Simulation summary

An F atom (in FN; bonded to N; accepting an H bond from O) of reacted NF3 (split into FNO (with O from the slab, with no bond to the surface) and 2 × F (on Si)) on a-SiO2 with OH coverage of 4.1 nm⁻² (adsorption density 0.69 nm⁻²) was studied in r2SCAN ΔSCF on r2SCAN+rVV10 geometries (remark: not checked against measurements; one small patch, and a learned potential made the glass; the surface is metastable, as it has a lower form; other products may be lower), where its initial-state component of the F 1s binding energy shift with respect to F bound to N in gaseous NF3 equals -2.24 eV. Within r²SCAN, a Ga atom (neighbours O at 1.79, 1.80 and 1.85 Å; H at 1.68 Å; nearest metal Zn at 2.96 Å; 1.64 Å from the defect) at an O vacancy holding one H (charge +1; as H on metal; the missing O was bonded to 2 In, 1 Ga and 1 Zn; nearest metals Ga at 1.6 Å, Zn at 2.0 Å, In at 2.2 Å, In at 2.6 Å and Zn at 3.3 Å) in amorphous InGaZnO4 (cooled at 3 K/ps) (remark: such values missed their lab check; a learned potential made the glass) is found to have a ⁷¹Ga quadrupole coupling C_Q (eQV_zz/h) of 21.8 MHz and a η (EFG) of 0.82. An N atom (bonded to 3 C and Al) of intact adsorbed AlH3(NMe3) on Ru(0001), with a quarter layer of O in hcp hollows (2×2) (coverage 0.99 per nm²) was studied in r2SCAN ΔSCF on r2SCAN+rVV10 geometries (remark: not checked against measurements; at best metastable, as a reacted form is lower; the hole is probably overscreened in this small cell), where its core-level N 1s binding-energy shift (relative to N bonded to 3 C and Al in gaseous AlH3(NMe3), after adding the adsorbate-free surface's work function) equals -1.17 eV and its final-state (screening) part of the N 1s shift (relative to N bonded to 3 C and Al in gaseous AlH3(NMe3), after adding the adsorbate-free surface's work function) equals -1.53 eV. the reaction chd* → cyclo[CH2CHCHCHCHCH]* + H* on Mo(110) (chd: 1,3-cyclohexadiene) was studied in optB88-vdW//rev-vdW-DF2 (remark: the same calculation in rev-vdW-DF2 missed its lab check), where its E_a from the adsorbed reactant equals 0.27 eV and its E_a,app (from the gas-phase reactant) equals -2.18 eV.